Br on the O site (BrO) in trigonal FOY was studied in HSE06 hybrid DFT (remark: the carriers may be the host's own; this method missed its lab check on levels), where its zero-phonon line (ZPL) for hole capture at q = 0 equals 5.57 eV, its Franck–Condon shift for hole capture at charge 0 equals 1.21 eV, its mean energy of the phonons coupled to hole capture by a centre of charge 0 equals 58 meV, its lower bound on the electron–phonon coupling strength (Huang–Rhys S) for hole capture at defect charge 0 equals 20.8, its classical nonradiative hole-trapping barrier (defect charge 0 before capture) equals 3.94 eV and its vertical emission energy for radiative hole capture by the 0 state equals 4.36 eV.
Vanadium on the Hf site in tetragonal HfO₂ was studied in r2SCAN with HSE06 band edges (remark: a charge may not be stable; this method missed its lab check on levels), where its zero-phonon line for electron capture in charge state 0 equals 3.36 eV, its lattice relaxation energy for electron capture by the 0 charge state equals 1.41 eV, its mean energy of the phonons coupled to electron capture by a center of charge 0 equals 65 meV, its lower limit of the Huang-Rhys parameter for electron capture at q = 0 equals 21.6, its classical energy barrier to non-radiative electron capture by the defect in charge state 0 equals 0.68 eV and its photoluminescence linewidth at 300 K for recombination of a conduction-band electron with the defect in charge state 0 equals 0.77 eV.
Within r2SCAN+rVV10 with HSE06 band edges, Mo on the Bi site (MoBi) in rhombohedral Bi₂Se₃ (remark: a charge may not be stable; this method missed its lab check on levels) is found to have a zero-phonon line for electron capture in charge state +1 of 0.59 eV, a lattice relaxation energy for electron capture by the +1 charge state of 0.19 eV, a mean energy of the phonons coupled to electron capture by a center of charge +1 of 18 meV, a lower limit of the Huang-Rhys parameter for electron capture at q = +1 of 10.4, a classical energy barrier to non-radiative electron capture by the defect in charge state +1 of 0.22 eV and a photoluminescence linewidth at 300 K for recombination of a conduction-band electron with the defect in charge state +1 of 0.24 eV.
Be on the Zr site (BeZr) in O₂Zr (No. 137) was studied in DD-RSH-CAM, where its zero-phonon line for electron capture in charge state +3 equals 4.44 eV, its lattice relaxation energy for electron capture by the +3 charge state equals 1.78 eV, its mean energy of the phonons coupled to electron capture by a center of charge +3 equals 86 meV, its lower limit of the Huang-Rhys parameter for electron capture at q = +3 equals 20.6, its classical energy barrier to non-radiative electron capture by the defect in charge state +3 equals 0.99 eV and its PL band maximum ħω_max for radiative capture of a CBM electron in charge state +3 equals 2.65 eV.
Within HSE06 hybrid DFT, Zr on Ga's site in Ga3AlP4 (P-43m) (an ordered alloy) (remark: this method missed its lab check on levels) is found to have a zero-phonon line (ZPL) for hole capture at q = 0 of 1.40 eV, a Franck–Condon shift for hole capture at charge 0 of 0.11 eV, a vertical emission energy for radiative hole capture by the 0 state of 1.30 eV and an emission FWHM at 300 K for hole capture in charge state 0 of 0.17 eV.
Mo on the Al site (MoAl) in ordered Ga₀.₅Al₀.₅Sb (No. 115) (an ordered alloy) was studied in HSE06 hybrid DFT, where its zero-phonon line for electron capture in charge state +1 equals 0.60 eV, its lattice relaxation energy for electron capture by the +1 charge state equals 0.17 eV, its mean energy of the phonons coupled to electron capture by a center of charge +1 equals 17 meV, its lower limit of the Huang-Rhys parameter for electron capture at q = +1 equals 10.0, its classical energy barrier to non-radiative electron capture by the defect in charge state +1 equals 0.27 eV and its PL band maximum ħω_max for radiative capture of a CBM electron in charge state +1 equals 0.43 eV.
Within HSE06 hybrid DFT, an interstitial Cu atom (Cuᵢ) in C-type La₂O₃ (remark: a lower state may be missing; the carriers may be the host's own; this method missed its lab check on levels) is found to have a zero-phonon line for electron capture in charge state +2 of 3.78 eV, a lattice relaxation energy for electron capture by the +2 charge state of 1.18 eV, a mean energy of the phonons coupled to electron capture by a center of charge +2 of 56 meV, a lower limit of the Huang-Rhys parameter for electron capture at q = +2 of 20.9, a classical energy barrier to non-radiative electron capture by the defect in charge state +2 of 1.43 eV and a PL band maximum ħω_max for radiative capture of a CBM electron in charge state +2 of 2.60 eV.
Interstitial Ti in MgZn3Se4 (P-43m) (an ordered alloy) was studied in HSE06 hybrid DFT (remark: a lower state may be missing; this method missed its lab check on levels), where its zero-phonon line (ZPL) for hole capture at q = +1 equals 1.76 eV, its Franck–Condon shift for hole capture at charge +1 equals 0.26 eV, its mean energy of the phonons coupled to hole capture by a centre of charge +1 equals 28 meV, its lower bound on the electron–phonon coupling strength (Huang–Rhys S) for hole capture at defect charge +1 equals 9.4, its classical nonradiative hole-trapping barrier (defect charge +1 before capture) equals 2.13 eV and its vertical emission energy for radiative hole capture by the +1 state equals 1.50 eV.
Pt on Ta's site in Ta3N5 (Cmcm) (on the 8f site with 6 N neighbours at a mean 2.09 Å) was studied in r2SCAN with HSE06 band edges, where its zero-phonon line (ZPL) for hole capture at q = +2 equals 1.41 eV, its Franck–Condon shift for hole capture at charge +2 equals 0.77 eV, its mean energy of the phonons coupled to hole capture by a centre of charge +2 equals 97 meV and its classical nonradiative hole-trapping barrier (defect charge +2 before capture) equals 0.13 eV.
Ir on the Al site (IrAl) in ordered Ga₀.₂₅Al₀.₇₅P (No. 215) (an ordered alloy) was studied in HSE06 hybrid DFT, where its zero-phonon line for electron capture in charge state +1 equals 1.42 eV, its lattice relaxation energy for electron capture by the +1 charge state equals 0.19 eV, its mean energy of the phonons coupled to electron capture by a center of charge +1 equals 36 meV, its lower limit of the Huang-Rhys parameter for electron capture at q = +1 equals 5.1, its classical energy barrier to non-radiative electron capture by the defect in charge state +1 equals 2.05 eV and its PL band maximum ħω_max for radiative capture of a CBM electron in charge state +1 equals 1.23 eV.
As on Al's site in InAlP2 (P-4m2) was studied in DD-RSH-CAM, where its zero-phonon line for electron capture in charge state +1 equals 1.21 eV, its lattice relaxation energy for electron capture by the +1 charge state equals 0.21 eV, its mean energy of the phonons coupled to electron capture by a center of charge +1 equals 38 meV, its lower limit of the Huang-Rhys parameter for electron capture at q = +1 equals 5.5, its classical energy barrier to non-radiative electron capture by the defect in charge state +1 equals 1.21 eV and its PL band maximum ħω_max for radiative capture of a CBM electron in charge state +1 equals 1.00 eV.
Ni on Ge's site in rutile GeO2 (P42/mnm) was studied in HSE06 hybrid DFT (remark: this method missed its lab check on levels), where its zero-phonon line (ZPL) for hole capture at q = -2 equals 2.19 eV, its Franck–Condon shift for hole capture at charge -2 equals 1.06 eV, its mean energy of the phonons coupled to hole capture by a centre of charge -2 equals 77 meV, its lower bound on the electron–phonon coupling strength (Huang–Rhys S) for hole capture at defect charge -2 equals 13.9, its classical nonradiative hole-trapping barrier (defect charge -2 before capture) equals 0.30 eV and its vertical emission energy for radiative hole capture by the -2 state equals 1.13 eV.
Within HSE06 hybrid DFT, Au on Mo's site in 2H-MoSe2 (P63/mmc) is found to have a zero-phonon line for electron capture in charge state 0 of 0.78 eV, a lattice relaxation energy for electron capture by the 0 charge state of 0.16 eV, a mean energy of the phonons coupled to electron capture by a center of charge 0 of 19 meV, a lower limit of the Huang-Rhys parameter for electron capture at q = 0 of 8.4, a classical energy barrier to non-radiative electron capture by the defect in charge state 0 of 0.62 eV and a PL band maximum ħω_max for radiative capture of a CBM electron in charge state 0 of 0.63 eV.
Within r2SCAN with HSE06 band edges + a polaron self-interaction correction, B on the Zr site (BZr) in zircon-type O₄SiZr (remark: this method missed its lab check on levels) is found to have a zero-phonon line for electron capture in charge state 0 of 4.70 eV, a lattice relaxation energy for electron capture by the 0 charge state of 1.25 eV, a mean energy of the phonons coupled to electron capture by a center of charge 0 of 81 meV, a lower limit of the Huang-Rhys parameter for electron capture at q = 0 of 15.4, a classical energy barrier to non-radiative electron capture by the defect in charge state 0 of 2.38 eV and a photoluminescence linewidth at 300 K for recombination of a conduction-band electron with the defect in charge state 0 of 0.78 eV.
Interstitial Cr in YAG (Y3Al5O12) (Ia-3d) was studied in r2SCAN with HSE06 band edges (remark: a lower state may be missing; an unsure finite-size correction), where its zero-phonon line (ZPL) for hole capture at q = +2 equals 3.49 eV, its Franck–Condon shift for hole capture at charge +2 equals 1.66 eV, its mean energy of the phonons coupled to hole capture by a centre of charge +2 equals 61 meV, its lower bound on the electron–phonon coupling strength (Huang–Rhys S) for hole capture at defect charge +2 equals 27.0, its classical nonradiative hole-trapping barrier (defect charge +2 before capture) equals 0.50 eV and its emission FWHM at 300 K for hole capture in charge state +2 equals 0.83 eV.
Within r2SCAN with HSE06 band edges, Pt on the Ti site (PtTi) in O₆Pb₂TiZr (No. 160) (remark: may be too deep) is found to have a zero-phonon line (ZPL) for hole capture at q = -2 of 2.55 eV, a Franck–Condon shift for hole capture at charge -2 of 1.81 eV, a mean energy of the phonons coupled to hole capture by a centre of charge -2 of 26 meV and a classical nonradiative hole-trapping barrier (defect charge -2 before capture) of 0.07 eV.
Re on Zn's site in zinc-blende ZnS (F-43m) was studied in HSE06 hybrid DFT, where its zero-phonon line for electron capture in charge state +2 equals 2.68 eV, its lattice relaxation energy for electron capture by the +2 charge state equals 0.30 eV, its mean energy of the phonons coupled to electron capture by a center of charge +2 equals 32 meV, its lower limit of the Huang-Rhys parameter for electron capture at q = +2 equals 9.3, its classical energy barrier to non-radiative electron capture by the defect in charge state +2 equals 4.79 eV and its PL band maximum ħω_max for radiative capture of a CBM electron in charge state +2 equals 2.38 eV.
Within DD-RSH-CAM, Sb on the Zn site (SbZn) in ordered Mg₀.₁₂₅Zn₀.₈₇₅Se (No. 216) (an ordered alloy, on the 4b site with 4 Se neighbours at a mean 2.47 Å) is found to have a zero-phonon line (ZPL) for hole capture at q = 0 of 2.30 eV, a Franck–Condon shift for hole capture at charge 0 of 0.61 eV, a mean energy of the phonons coupled to hole capture by a centre of charge 0 of 15 meV, a lower bound on the electron–phonon coupling strength (Huang–Rhys S) for hole capture at defect charge 0 of 39.9, a classical nonradiative hole-trapping barrier (defect charge 0 before capture) of 1.17 eV and a vertical emission energy for radiative hole capture by the 0 state of 1.69 eV.
Ca on Al's site in AlSb (F-43m) was studied in DD-RSH-CAM (remark: a charge may not be stable; this method missed its lab check on levels), where its zero-phonon line for electron capture in charge state 0 equals 1.56 eV.